Simulation summary

Formula, Space group, Theory, Remark, Result
AcGaGe, "P3m1, no. 156", r2SCAN, -, density 7.91 g cm⁻³; atomization energy per atom 4.20 eV atom⁻¹; D(E_F) 0.169 per eV per atom
thulium disulfide, "P2_1/c, no. 14", "a learned potential, on slabs that it relaxed and DFT didn't", -, "area-weighted surface energy of the Wulff shape (MLIP-relaxed slabs, no DFT relaxation) 0.81 J m-2; surface area share of the dominant form in the equilibrium morphology (slabs relaxed by ML potential, not DFT) 38 %; flatness of the equilibrium crystal shape from slabs relaxed with a machine-learning potential rather than DFT 1.05; equilibrium morphology elongation (slabs optimised with an ML potential, not with DFT) 1.06; sphericity of the equilibrium crystal shape from slabs relaxed with a machine-learning potential rather than DFT 0.91"
"AlN, doped with 10^17 cm⁻³ Mg, grown at 1250 °C with anion share 1 and 10^0 bar of hydrogen", -, VASP (PBEsol), "hydrogen from H2 or its compound with the anion, whichever gives it the lower chemical potential", acceptor ionization energy E_A 0.253 eV
ThPt3Ge, "P4mm, no. 99", r2SCAN, -, total magnetic moment per atom 0.00 Bohr magnetons per atom